Calculated properties

formula; symmetry; system; method; remark; result
CrTlSi2O6; C222, no. 21; -; PBE+U; -; net spin moment 0.0 Bohr magnetons per atom
Ca3Cu2O4Cl2; I4/mmm; +0.5% biaxial strain in the (001) plane; TPSS; doubtful; N(E) within ~0.4 eV of E_F 0.148 states/eV per atom
W3TaN4; Pmm2, no. 25; -; PBEsol; -; ΔE_f -0.6 eV atom⁻¹
SnZn4S6; Cc, no. 9; -; PBEsol; -; computed energy band gap 1.2 eV
ordered Ge0.125Si0.875C; P3m1, no. 156; +2% uniaxial deformation along [0001], cell otherwise fixed; r2SCAN; -; computed energy band gap 2.2 eV
AlGaSc3N5; I4mm, no. 107; -; MACE-MPA-0+D3(BJ) (machine-learned potential); -; ΔE_f -1.5 eV atom⁻¹
Sn2SrCaO6; P4/mmm, no. 123; external pressure of 1.5 GPa; HSE06@PBE; -; computed energy band gap 3.5 eV
Ni6PtFe; Pmm2, no. 25; -; PET-OMat-S (machine-learned potential); without LO-TO splitting; maximum zone-center phonon frequency (no LO-TO splitting) 269 cm^-1
Nb2Ta2CN3; P4/mmm, no. 123; -; PET-OMat-S (machine-learned potential); without LO-TO splitting; maximum zone-center phonon frequency (no LO-TO splitting) 562 cm^-1
In4NPAs2; P-42m, no. 111; external pressure of 0.5 GPa; PBEsol; -; "length of lattice vector a 5.730 Å; c 5.753 Å; theoretical density 5.750 g/cm3; average nearest-neighbour interatomic distance 2.364 Å; minimum distance from P to its nearest neighbors 2.543 Å; largest P–ligand distance in the first coordination shell 2.543 Å"
InScN2; P3m1; on the lattice of InGaN2; PET-OMAD-S (machine-learned potential); -; "Voigt–Reuss–Hill shear modulus 33.36 GPa; Hill Young's modulus E_H 95.00 GPa; elastic tensor component C11 270.5 GPa; elastic tensor component C12 190.1 GPa; elastic tensor component C13 173.0 GPa; elastic tensor component C33 258.5 GPa"
TiNi4SiO8; F-43m, no. 216; -; HSE06; -; computed energy band gap 4.2 eV